First-principles data

| formula | space group | case | theory | result |
|---|---|---|---|---|
| ZnSe0.491S0.509 | F-43m | disordered solid solution | r2SCAN meta-GGA | heat of mixing 8.0 meV per atom; regular solution parameter Ω 0.064 eV per shared site; crystal density 4.75 g/cm³; volume in excess of the Vegard's law prediction -0.1 % |
| LaTi0.375Sc0.625O3 | Pnma | disordered solid solution | r2SCAN+U | heat of mixing 3.0 meV per atom; regular solution parameter Ω 0.064 eV per shared site; crystal density 5.92 g/cm³; volume in excess of the Vegard's law prediction 0.0 % |
| Cu2Zn0.75Fe0.25GeSe4 | I-42m | disordered solid solution | r2SCAN meta-GGA | heat of mixing -0.2 meV per atom; regular solution parameter Ω -0.010 eV per shared site; crystal density 5.53 g/cm³; volume in excess of the Vegard's law prediction 0.0 % |
| Ti2Ga0.25Ge0.75C | P63/mmc | disordered solid solution | r2SCAN meta-GGA | heat of mixing -8.0 meV per atom; regular solution parameter Ω -0.171 eV per shared site; crystal density 5.58 g/cm³; volume in excess of the Vegard's law prediction -0.1 % |
| In0.489Ga0.511As | F-43m | disordered solid solution | r2SCAN+rVV10 | heat of mixing 18.1 meV per atom; regular solution parameter Ω 0.145 eV per shared site; crystal density 5.51 g/cm³; volume in excess of the Vegard's law prediction -0.1 % |
| Lu0.375Bi0.625VO4 | I41/amd | disordered solid solution | r2SCAN meta-GGA | heat of mixing 6.8 meV per atom; regular solution parameter Ω 0.174 eV per shared site; crystal density 6.28 g/cm³; volume in excess of the Vegard's law prediction 0.0 % |
| Ni3Si0.5Sn0.5 | Pm-3m | disordered solid solution | r2SCAN meta-GGA | heat of mixing 25.1 meV per atom; regular solution parameter Ω 0.401 eV per shared site; crystal density 9.02 g/cm³; volume in excess of the Vegard's law prediction 0.5 % |
| ZnVRhO4 | I41/amd | disordered solid solution | r2SCAN+U | heat of mixing -1.7 meV per atom; regular solution parameter Ω -0.023 eV per shared site; net spin moment ms 0.00 μ_B/atom; crystal density 6.21 g/cm³; volume in excess of the Vegard's law prediction -0.1 % |